According to harmonic transition-state theory on optB88-vdW//rev-vdW-DF2, the reaction Ru(CH3C(O)CHC(CH2)O)(acac)(CO)2* → Ru(acac)(CO)2* + CH3C(O)CHC(CH2)O* on Ru(0001) precovered with 15.7 Si per nm² (1.59 nm² cell, acac: acetylacetonate) (remark: the same calculation in rev-vdW-DF2 missed its lab check on clean surfaces' barriers; an adsorbed state may be short-lived; the search may have missed a lower arrangement of the layer; the barrier may be far too high, as the top wasn't joined to the reactant; no saddle, as the path falls straight to the products; further bonds break past the saddle) has a log10 of the forward rate constant in s⁻¹ (200 °C) of 5.7, a log10 of the forward rate constant in s⁻¹ (300 °C) of 6.8 and a log10 of the forward rate constant in s⁻¹ (400 °C) of 7.5.
According to harmonic transition-state theory on r2SCAN+rVV10//rev-vdW-DF2, the elementary step N2H4* + Br* ⟶ NH2NH* + HBr* on Br-precovered Mo(110) at 5.3 Br per nm² (A = 1.12 nm²) (remark: the same calculation in rev-vdW-DF2 missed its lab check on clean surfaces' barriers; the layer rearranges into a higher form than its reference, and a lower one may exist; a lower minimum lies just before the saddle) has a log10 of the forward rate constant in s⁻¹ (200 °C, per site at unit coverages) of -5.2, a log10 of the forward rate constant in s⁻¹ (300 °C, per site at unit coverages) of -1.9 and a log10 of the forward rate constant in s⁻¹ (400 °C, per site at unit coverages) of 0.4.
According to harmonic transition-state theory on rev-vdW-DF2, the reaction Mo(HN(CH3)2)(NH)* → Mo(NH)* + HN(CH3)2* on Mo/N-terminated β-Mo2N(001) (remark: this method missed its lab check on barriers) has a log10 of the forward rate constant in s⁻¹ (200 °C) of 0.7, a log10 of the forward rate constant in s⁻¹ (300 °C) of 2.9 and a log10 of the forward rate constant in s⁻¹ (400 °C) of 4.4.
According to harmonic transition-state theory on r2SCAN+rVV10//rev-vdW-DF2, the reaction CCHCHCCCH2CC* + O* → CCHCHCCCHCC* + OH* on Ir(211) (remark: the same calculation in rev-vdW-DF2 missed its lab check on barriers) has a log10 of the forward rate constant in s⁻¹ (200 °C, per site at unit coverages) of -5.2, a log10 of the forward rate constant in s⁻¹ (300 °C, per site at unit coverages) of -2.2, a log10 of the forward rate constant in s⁻¹ (400 °C, per site at unit coverages) of 0.0 and a log10 of the backward rate constant in s⁻¹ (300 °C, per site at unit coverages) of -0.4.
According to harmonic transition-state theory on RPBE//rev-vdW-DF2, the reaction CO* → C* + O* on Rh(111) has a log10 of the forward rate constant in s⁻¹ (200 °C) of -19.5, a log10 of the forward rate constant in s⁻¹ (300 °C) of -13.9, a log10 of the forward rate constant in s⁻¹ (400 °C) of -10.0, a log10 of the backward rate constant in s⁻¹ (300 °C, per site at unit coverages) of -2.4 and a log10 of the reaction probability per collision from the gas (300 °C) of -16.6.
According to harmonic transition-state theory on r2SCAN+rVV10//rev-vdW-DF2, AlH2F* dissociation to AlH2* + F* on the IrAl(110) surface exposing both Al and Ir (remark: the same calculation in rev-vdW-DF2 missed its lab check on barriers; a bond is so stretched that an adsorbate may be little more than its pieces; the saddle has no imaginary mode on a rigid slab) has a log10 of the forward rate constant in s⁻¹ (200 °C) of -5.4, a log10 of the forward rate constant in s⁻¹ (300 °C) of -2.3, a log10 of the forward rate constant in s⁻¹ (400 °C) of -0.1 and a log10 of the backward rate constant in s⁻¹ (300 °C, per site at unit coverages) of 11.9.
According to harmonic transition-state theory on optB88-vdW//rev-vdW-DF2, MoCl4* → MoCl3* + Cl* on the Si-terminated tetragonal MoSi2(112) surface (remark: the same calculation in rev-vdW-DF2 missed its lab check on barriers; the barrier may be too low, as DFT didn't follow the whole path; it probably has a faster way to split) has a log10 of the forward rate constant in s⁻¹ (200 °C) of 12.4, a log10 of the forward rate constant in s⁻¹ (300 °C) of 12.4, a log10 of the forward rate constant in s⁻¹ (400 °C) of 12.5, a log10 of the backward rate constant in s⁻¹ (300 °C, per site at unit coverages) of -4.9 and a log10 of the reaction probability per collision from the gas (300 °C) of 0.0.
According to harmonic transition-state theory on rev-vdW-DF2, the reaction SiHI2* → SiHI* + I* on Co/Si-terminated CoSi(100) (remark: this method missed its lab check on barriers) has a log10 of the forward rate constant in s⁻¹ (200 °C) of 11.8, a log10 of the forward rate constant in s⁻¹ (300 °C) of 11.9 and a log10 of the forward rate constant in s⁻¹ (400 °C) of 12.0.
According to harmonic transition-state theory on rev-vdW-DF2, the reaction of adsorbed TiCl4 with adsorbed Al to form adsorbed TiCl3 and adsorbed AlCl on the Al-terminated (110) facet of Al3Ti (remark: this method missed its lab check on barriers) has a log10 of the forward rate constant in s⁻¹ (200 °C, per site at unit coverages) of 5.3, a log10 of the forward rate constant in s⁻¹ (300 °C, per site at unit coverages) of 6.7, a log10 of the forward rate constant in s⁻¹ (400 °C, per site at unit coverages) of 7.7 and a log10 of the backward rate constant in s⁻¹ (300 °C, per site at unit coverages) of 6.6.
At the harmonic transition-state theory on r2SCAN+rVV10//rev-vdW-DF2 level, the reaction cyclo[CH2CH2CHCHCH]* → CpH* + H* on Ni/Si-terminated NiSi(111) (remark: the same calculation in rev-vdW-DF2 missed its lab check on barriers) shows a log10 of the forward rate constant in s⁻¹ (200 °C) of 0.0, a log10 of the forward rate constant in s⁻¹ (300 °C) of 2.2, a log10 of the forward rate constant in s⁻¹ (400 °C) of 3.8 and a log10 of the backward rate constant in s⁻¹ (300 °C, per site at unit coverages) of 4.1.
At the harmonic transition-state theory on RPBE//rev-vdW-DF2 level, the reaction (CH3)3CNH2* → CH3C(CH2)(CH3)NH2* + H* on Ni(111) shows a log10 of the forward rate constant in s⁻¹ (200 °C) of 2.3, a log10 of the forward rate constant in s⁻¹ (300 °C) of 4.0, a log10 of the forward rate constant in s⁻¹ (400 °C) of 5.3, a log10 of the backward rate constant in s⁻¹ (300 °C, per site at unit coverages) of 8.8 and a log10 of the reaction probability per collision from the gas (300 °C) of -12.0.
At the harmonic transition-state theory on RPBE//rev-vdW-DF2 level, Ta(CH3)2(NH3)Cl2* → Ta(CH3)(NH3)Cl2* + CH3* on TaN(10-11) (ε phase, N-term.) shows a log10 of the forward rate constant in s⁻¹ (200 °C) of 7.0, a log10 of the forward rate constant in s⁻¹ (300 °C) of 7.9, a log10 of the forward rate constant in s⁻¹ (400 °C) of 8.6 and a log10 of the backward rate constant in s⁻¹ (300 °C, per site at unit coverages) of 2.5.
According to harmonic transition-state theory on optB88-vdW//rev-vdW-DF2, the reaction TiCpCl3* → Ti(cyclo[CCHCHCHCH])Cl3* + H* on Si-terminated C54-TiSi2(111) (remark: the same calculation in rev-vdW-DF2 missed its lab check on barriers) has a log10 of the forward rate constant in s⁻¹ (200 °C) of 3.1, a log10 of the forward rate constant in s⁻¹ (300 °C) of 4.8, a log10 of the forward rate constant in s⁻¹ (400 °C) of 5.9, a log10 of the backward rate constant in s⁻¹ (300 °C, per site at unit coverages) of 3.6 and a log10 of the reaction probability per collision from the gas (300 °C) of -6.4.